PtPS in P213, (110) surface, 8.2 Å film
functional: DFT-LDA
workfunction: 5.31 eV

hcp Al in P63/mmc, (10-11) surface, 6.5 Å film
functional: DFT (PBEsol)
workfunction: 4.19 eV
experimental value: Al (fcc, Fm-3m): work function = 4.2 eV (photoelectric)

TiRuRhAl(110) in F4̄3m, 10.6 Å thin film
functional: DFT (PBEsol)
workfunction: 4.55 eV

Nb₄ZnSi(101) in P4/mcc, 5.9 Å thin film
functional: DFT (PBEsol)
workfunction: 4.13 eV